First-principles data

r2SCAN run on Sr3CaHfO6 (space group R-3c) finished: bulk modulus B_0 = 100 GPa
PBE0 run on CuAu-ordered CuInS2 (space group P-4m2) finished: net magnetization = 0.00 μB per atom
HSE06 run on Ba2PbTeO6 (space group C2/m) finished: computed lowest direct bandgap = 3.95 eV, computed energy gap including spin-orbit interaction = 2.75 eV
r2SCAN run on TlLaMo2O8 (space group I-4), neutral vacancy on the Tl sublattice finished: change in net spin moment caused by a single vacancy = 0.00 μB
r2SCAN run on KBa2IrO6 (space group P21/c) finished: atomic volume = 16.3 Å³ per atom
r2SCAN+rVV10 run on NaScZr2S6 (space group P-31m) finished: atomic volume = 23.8 Å³ per atom
r2SCAN+rVV10 run on Pd2Ta5Mo2N6 (space group P63/mmc) finished: formation enthalpy = -1.03 eV per atom
r2SCAN run on TiW2 (space group Fd-3m) finished: formation enthalpy = 0.04 eV per atom
r2SCAN run on ordered NiGa0.5Al0.5 (space group P4/mmm) finished: density = 7.52 g/cm³, decomposition energy ΔE_d (compound minus competing phases) = 17 meV atom⁻¹, cohesive energy per atom = 4.46 eV per atom, DOS at the Fermi level = 0.40 per eV per atom
r2SCAN run on Lu3Ti2Pt3 (space group P63/mcm), species: H2 O2 finished: −ΔE_rxn for H2 uptake = 1.84 eV per molecule, gravimetric H2 uptake in the first step = 0.11 %, −ΔE_rxn for O2 uptake = 12.28 eV per molecule, gravimetric O2 uptake in the first step = 1.3 %
r2SCAN run on Ir2(SO4)3 (space group Ia-3d), (110) surface (remark: may be polar) finished: surface energy per unit area = 1.21 J/m²
r2SCAN run on LaCo2B2 (space group I4/mmm) finished: net magnetization = 0.00 μB per atom
the study of doping limits (r2SCAN, against HSE06's band edges) run on ordered In0.5Al0.5As (space group Pca21) finished: n-type doping limit below the CBM = -0.47 eV, p-type doping limit above the VBM = -0.37 eV
HSE06 run on Tl2Ca(CN2)2 (space group P-3m1) finished: computed band gap = 2.87 eV
r2SCAN+rVV10 run on NiAs-type MgSe, (11-24) slab finished: surface energy per unit area = 0.74 J/m²
G0W0 with the Wannier-Mott model (from r2SCAN) run on InAl2P3 (space group Cmc21) (remark: with the binding by the Wannier-Mott model) finished: G0W0-BSE energy of the first direct exciton = 2.97 eV